First-principles data

* RhAl in Pm-3m, dissolved Zn, rich limits set by the pure elements or spontaneous vacancies, ignoring other compounds: optB86b-vdW on r2SCAN geometries (remark: the same calculation in r2SCAN missed its lab check) Rh-rich equilibrium activation enthalpy of diffusion via V_Al, with its most stable site as the zero of energy 2.03 eV, equilibrium activation energy Q for diffusion via Al vacancies in the Al-rich limit, measured from its lowest-energy site 3.76 eV